Calculated properties

Task: estimate the rev-vdW-DF2//r2SCAN+rVV10 result for the reaction O-H* + Zn(acac)2 → O-Zn(acac)* + Hacac (first ligand exchange) on hydroxylated wurtzite ZnO(0001), with 5.6 bridging OH per nm² (1.08 nm² cell) (remark: r2SCAN+rVV10 missed its lab check on barriers; the polar slab has an unscreened field).
Answer: overall activation energy, largest rise from any state to a later one, with desorption included 1.57 eV

Task: estimate the HSE06 on r2SCAN geometries result for an O atom (bonded to 2 Ga and 1 Zn; 3.16 Å from the defect) at interstitial H (charge -1; as a hydroxyl; nearest metals Zn at 2.4 Å, Zn at 2.5 Å, Ga at 2.6 Å, Zn at 2.7 Å and Ga at 2.9 Å) in amorphous Ga-Zn oxide (Ga:Zn = 1:1) (remark: such values missed their lab check; a learned potential made the glass; metals trap two of the electrons; the sign means little, as η is near 1).
Answer: ¹⁷O NMR quadrupolar coupling parameter C_Q -5.72 MHz

Task: estimate the hybrid DFT (HSE06) result for O_i near the a-HfO2/a-Al2O3 interface (d = 5.1 Å from interface 2 into a-Al2O3, bonding: 2 O (q = +2), 3 Al (q = -2)) (remark: one site in one model; a metastable level; its depth differs with its charge; this method missed its lab check; includes rebonding).
Answer: mass-weighted distortion ΔQ (+2/+1) 10.4 amu^½ Å

Task: estimate the PBEsol on HSE06 geometries result for Zr_Hf-Y_Hf in ferroelectric orthorhombic hafnium(IV) oxide (charge 0, spin 1/2, about C1 symmetry, nucleus: Zr with 7 O at 2.04 to 2.25 Å, part of the defect, 4.38 Å from the atom with the most spin) (remark: the electron may be partly the host's own).
Answer: Voronoi spin population of the atom 0.000 electrons

Q: What does DFT (r2SCAN) give for an O atom (bonded to 1 Ga and 2 Zn; 1.61 Å from the defect) at interstitial H (charge +1; as a hydroxyl; nearest metals Ga at 2.4 Å, Ga at 2.6 Å, Zn at 2.6 Å, Ga at 2.6 Å and Zn at 3.2 Å) in amorphous gallium zinc oxide with an atomic Ga:Zn ratio of 2:1 (remark: not checked against measurements; a learned potential made the glass; without the cell's charged background, about 0.2 eV higher per unit of positive charge; with the core hole its sign may differ)?
A: The O 1s binding energy shift in the initial-state approximation, relative to the O mean in the pristine film is -0.33 eV and the initial-state O 1s core-level binding energy shift relative to the same atom in the defect-free structure is 0.47 eV.

Task: estimate the hybrid DFT (HSE06) result for the point defect Pt_Zr in hafnium zirconate (P-1) (alloy with an ordered atomic arrangement).
Answer: minimum stable charge state -4 e

Q: What does hybrid DFT (HSE06) give for the point defect Pt_Si in 4H-carborundum (4H polytype, charge -2, spin 1, on the hexagonal site of Si, about C3v symmetry, nucleus: C with 4 Si at 1.86 to 1.90 Å, 4.78 Å from the atom with the most spin, mean of 3 alike) (remark: the ground state is unsure)?
A: The A(¹³C) principal value (smallest in magnitude) is 1.58 MHz, the ¹³C hyperfine principal value A_2 (intermediate in magnitude) is 1.60 MHz, the A(¹³C) principal value (largest in magnitude) is 2.43 MHz and the core polarisation term of the ¹³C isotropic HFCC is -0.12 MHz.

Task: estimate the RPBE ΔSCF on r2SCAN+rVV10 geometries result for a C atom (in C2H5Al; bonded to 2 H, C and Al) of reacted AlEt3 (split into C2H5Al (on Pd) and 2 × C2H5 (on Pd)) on clean Pd(111) surface (coverage = 0.95/nm2) (remark: its lab check passed, but had no case like this; other products may be lower).
Answer: E_B(C 1s) (E_F = 0, calibrated to one experimental line) 283.52 eV

Q: What does r2SCAN+rVV10 give for a C atom (in C3H9Si; bonded to 3 H and Si; one of 3 alike) of the adsorbed product of the step SiMe3(NMe2) → SiMe3* + NMe2* on clean (0001) surface of α-quartz SiO2, reconstructed into siloxane bridges (coverage = 0.70/nm2) (remark: the product may have lower forms)?
A: The interatomic distance between bonded C and H atoms is 1.09 Å, the interatomic distance between bonded C and Si atoms is 1.86 Å and the perpendicular height above the outermost heavy atom of the adsorbate-free substrate is 2.8 Å.

Task: estimate the DFT (r2SCAN) result for a Ga atom (bonded to 4 O; 3.49 Å from the defect) at an O vacancy (charge 0; the missing O was bonded to 4 In; nearest metals In at 1.8 Å, In at 1.9 Å, In at 2.4 Å, In at 2.5 Å and Ga at 3.5 Å) in amorphous indium gallium oxide with an atomic In:Ga ratio of 2:1 (remark: not checked against measurements; a learned potential made the glass; with the core hole its sign may differ).
Answer: Ga 1s binding energy shift in the initial-state approximation, relative to the Ga mean in the pristine film 0.46 eV and initial-state Ga 1s core-level binding energy shift relative to the same atom in the defect-free structure 0.07 eV

Q: What does r2SCAN+rVV10 give for the band of the bend of CH bonded to two C and Ru (mixed with the skeletal bend at CH bonded to two C and Ru; the 4th highest in wavenumber of 5 such; 11 modes per cell) at the reacting site after the step RuCp2 → C10H9Ru* + H* (RuCp2 dissociates at a C-H bond of a ring) on ruthenium(0001) carrying a quarter monolayer of oxygen in hcp hollows, (2×2) (lateral cell size 1.0 nm²) (remark: such values missed their lab check in r2SCAN+rVV10; the product may have lower forms)?
A: The intensity-weighted mean harmonic frequency is 832 cm⁻¹ and the harmonic freq. (deuterated, H → D) is 708 cm⁻¹.

Task: estimate the DFT (r2SCAN) result for a Ga atom (bonded to 5 O; 2.96 Å from the defect) at interstitial H (charge -1; as a hydroxyl; nearest metals In at 2.5 Å, In at 2.5 Å, In at 2.6 Å, In at 2.8 Å and Ga at 3.0 Å) in amorphous indium gallium oxide with an atomic In:Ga ratio of 1:1 (remark: such values missed their lab check; a learned potential made the glass; metals trap two of the electrons, and in HSE06 such forms are almost never as stable as charge +1; includes a lasting rearrangement of the glass).
Answer: C_Q (e²qQ/h) of ⁷¹Ga -15.5 MHz and asymmetry η_Q of the quadrupole coupling tensor 0.58

Q: What does optB86b-vdW on r2SCAN geometries give for Y diffusing by the vacancy mechanism in RuTi (Pm-3m) (replacing titanium, with a titanium-site vacancy as its partner) (remark: the same calculation in r2SCAN missed its lab check; an upper bound)?
A: The activation energy of diffusion at a fixed vacancy concentration is 2.40 eV.

Q: What does DFT (r2SCAN) give for Be on Ga's site next to Sn on Ga's site in wurtzite GaN (P63mc) (in its lowest form at each charge) (remark: not checked against measurements)?
A: The Ω_rel at q = 0 is -0.8 Å^3, the dE_f/dε for biaxial strain in the (001) plane, tension positive, q = 0 is 10 meV/%, the strain derivative of the defect formation energy for uniaxial stress along [100] (tensile strain positive), charge state 0, minimum over defect orientations is 2 meV/% and the rate of change of the formation energy with uniaxial-stress tensile strain along [100], q = 0, highest value over orientations is 7 meV/%.

Q: What does LAK with a full core hole on r2SCAN geometries give for an O atom (neighbours Ga at 1.86 Å (which has 4 O), In at 2.02 Å (4 O), In at 2.34 Å (5 O); 1.7 Å from the defect) at an O vacancy (charge +2; the missing O was bonded to 2 In and 1 Ga; nearest metals In at 1.6 Å, Ga at 2.6 Å, In at 2.6 Å, Ga at 3.1 Å and Ga at 3.6 Å) in amorphous indium gallium oxide with an atomic In:Ga ratio of 1:2 (spectral broadening 1 eV, measured ZnO peak used as the energy calibration standard) (remark: not checked against measurements; a learned potential made the glass; includes a lasting rearrangement of the glass)?
A: The σ_peak (O K-edge absorption, 1st of 2 peaks) is 1.00 Mb and the O K-edge absorption cross section at the 2nd of 2 peaks is 0.65 Mb.

Q: What does ωB97M-V/SMD//B3LYP-D4 give for the rupture of the Si–H bond on acid (H3O⁺) hydrolysis of SiH3-H in water (direct reaction in 1 M etchant without forming an adduct, 3 extra explicit solvent waters) (remark: this method missed its lab check; probably too high, as the hydronium must stay beside the bond)?
A: The Gibbs energy change ΔG for forming the prereaction complex from the separated reactants at 25 °C is 30.0 kJ/mol, the free energy barrier measured from the isolated reactants at 25 °C for forming Si–O and breaking Si–H with 3 H transfers is 130.9 kJ/mol and the Gibbs energy ΔG of the post-reactive complex relative to the reactants at infinite separation (25 °C) is -14.3 kJ/mol.

Task: estimate the binary-encounter-Bethe (BEB) theory on G0W0 levels//ωB97X-D3(BJ) result for gaseous MgCp2 (name: bis(cyclopentadienyl)magnesium) (remark: not checked against measurements).
Answer: total electron impact ionisation cross-section at 10 eV 1.06 Å², total electron impact ionisation cross-section at 12 eV 2.62 Å², total electron impact ionisation cross-section at 15 eV 5.69 Å², total electron impact ionisation cross-section at 20 eV 11.4 Å², total electron impact ionisation cross-section at 30 eV 19.7 Å² and total electron impact ionisation cross-section at 50 eV 25.9 Å²

Q: What does DD-r2SCAN give for the point defect Tc_Mg in magnesium monoxide (Fm-3m) (μ_tot(q = +1) = 2 μB, μ_tot(q = 0) = 1 μB) (remark: such values missed their lab check)?
A: The PL band width W(0 K) for hole capture by the 0 state is 0.75 eV.

Task: estimate the RPBE//r2SCAN+rVV10 result for the etch step (*Ge)2SiCl2 + Cl2(g) → (*Ge)SiCl3 + *GeCl (Cl2 breaking the Si-Ge back bond; once the site has reacted with 1 Cl2) on Si0.5Ge0.5(100)-(2×1), with one Cl on each dimer atom (at the Si that starts bonded to Cl at 2.03, Cl at 2.09, Ge at 2.37 and Ge at 2.43 Å, whose 2.43 Å bond breaks, 1.22 nm² cell) (remark: r2SCAN+rVV10 missed its lab check on barriers; a lower path may exist; includes the strain of a crowded layer; one random arrangement of the alloy).
Answer: E(TS) − E(adsorbed reactants) 0.91 eV, ΔE‡ measured from the separated reactants 1.13 eV, reverse barrier height 2.20 eV and overall energy barrier (largest rise from any state to a later one) 1.13 eV

Q: What does LAK on r2SCAN geometries give for an H atom (of a hydroxyl; nearest O at 1.015 and 1.52 Å; its O has Ga at 1.83 Å (which has 4 O), Zn at 2.11 Å (5 O), In at 2.47 Å (4 O)) at interstitial H (charge -1; as a hydroxyl; nearest metals Ga at 2.3 Å, Zn at 2.6 Å, Ga at 2.6 Å, In at 2.8 Å and In at 2.8 Å) in amorphous In-Ga-Zn-O (In:Ga:Zn = 2:1:3) (remark: such values missed their lab check, which had only other elements; a learned potential made the glass; metals trap two of the electrons, and in HSE06 such forms are almost never as stable as charge +1; includes a lasting rearrangement of the glass)?
A: The ²H quadrupole coupling C_Q (eQV_zz/h) is 0.152 MHz and the asymmetry η_Q of the quadrupole coupling tensor is 0.13.

Task: estimate the HSE06 on r2SCAN+rVV10 geometries result for rock salt Al0.67Sc0.33N with C on 4.17% of the anion sites and O on 4.17% of the anion sites (0 GPa, Al32Sc16C2N44O2 quasirandom supercell, single configuration) (remark: not checked against measurements).
Answer: VBO vs. wurtzite phase, anion-site alignment 0.61 eV and conduction band minimum relative to that of the wurtzite phase, anion-aligned -0.69 eV

Task: estimate the PBEsol on r2SCAN+rVV10 geometries result for a zero-bias MIM junction of FE ZrO2(001) (Pca2_1) with W(110) on both sides (8 cation planes thick, bcc W strained to fit the film, abrupt single-domain model, polarization counted from cubic fluorite, with 1 O added for each outermost cation at its top interface, polarized away from the top interface) (remark: not checked against measurements).
Answer: normal component of the electric field within the film (negative if directed against the polarisation) 0.3 MV/cm

Task: estimate the r2SCAN+rVV10 with HSE06 band edges result for Cr on Ge's site in Ge4Se3S (P-1) (an ordered alloy, on the 2i site with 1 S + 2 Se neighbours at a mean 2.53 Å, with the pure elements as reservoirs) (remark: not checked against measurements).
Answer: formation energy with the Fermi level at midgap -0.32 eV and favoured charge state with the Fermi energy at the middle of the band gap 0.00 e

Task: estimate the HSE06 on r2SCAN+rVV10 geometries result for 2H-WS2 (P63/mmc) with Sn on 4.17% of the W sites (7.7×10²⁰ cm⁻³) (bulk layered crystal, periodic array of neutral dopants, at the undoped r2SCAN+rVV10 lattice, no spin-orbit coupling) (remark: not checked against measurements; its carriers are neither clearly free nor bound).
Answer: shift upon doping of the 4th-lowest conduction-band-edge sublevel 0.204 eV, share of the conduction band edge spectral weight carried by its fourth-lowest sublevel 22 %, shift on doping of the fifth-lowest level into which the conduction band edge splits 0.385 eV and spectral weight of the fifth-lowest level into which the conduction band edge splits 8 %